Computed values

Q: What does LDA give for NiPS3 (nickel hexathiohypodiphosphate) (C2/m) (+0.5% biaxial strain in the (001) plane) (remark: doubtful: the gap is so narrow that the bands may be crossed or inverted)?
A: The calculated lowest direct bandgap is 0.379 eV.
In the lab, unstrained NiPS3 (monoclinic, C2/m) shows an optical gap of 1.6 eV.